First-principles data

When LiBiWO6 (lithium bismuth tungsten oxide) [#74] is calculated with AM05, the calculated energy band gap is 1.5 eV. We ran rev-vdW-DF2 on SnSi4C [#156] and found that its calculated energy band gap is 0.0 eV.